Task: estimate the PBEsol result for ZrV3Mo2Ge4 (Amm2).
Answer: bulk modulus B 183 GPa

Q: What does MACE-MPA-0 (machine-learned potential) give for Cu2ReCo3Si3 (Amm2) (remark: doubtful: it relaxed to a cell whose proportions differ from the given one's by over 8%)?
A: The bulk modulus B is 191 GPa.

Task: estimate the PET-OMAD-S (machine-learned potential) result for Pb3P2Se6 (P-3).
Answer: bulk modulus B 34 GPa

Task: estimate the PBEsol result for GaAl3As2Sb2 (Pm).
Answer: bulk modulus B 62 GPa

Q: What does PBEsol give for NaAgF2 (R-3m)?
A: The bulk modulus B is 39 GPa.

Q: What does SevenNet-l3i5 (machine-learned potential) give for Sc3RuAl3Sn2 (P-62m)?
A: The bulk modulus B is 87 GPa.

Q: What does MACE-MPA-0 (machine-learned potential) give for YCo3Ir2 (P6/mmm)?
A: The bulk modulus B is 161 GPa.

Task: estimate the PBEsol result for Zr2Ge (I4/mcm).
Answer: bulk modulus B 131 GPa

Q: What does r2SCAN give for BeZn2Te2Se (Cm)?
A: The bulk modulus B is 57 GPa.

Q: What does PBEsol give for ZrTiPd (I4mm)?
A: The bulk modulus B is 143 GPa.

Task: estimate the PBEsol result for Co3Ga4 (R-3m).
Answer: bulk modulus B 167 GPa

Q: What does PBEsol give for BaY2O2 (I4/mmm)?
A: The bulk modulus B is 35 GPa.

Task: estimate the SevenNet-l3i5 (machine-learned potential) result for VNi3 (P63/mmc).
Answer: bulk modulus B 202 GPa

Task: estimate the PET-MAD-S 1.6 (machine-learned potential) result for Hf3Zr3GaBi2 (P-62m).
Answer: bulk modulus B 101 GPa

Q: What does PET-OMAD-S+D3(BJ) (machine-learned potential) give for Ge3C5 (Cm)?
A: The bulk modulus B is 207 GPa.

Q: What does SevenNet-l3i5 (machine-learned potential) give for SrAcO2I (I4mm)?
A: The bulk modulus B is 41 GPa.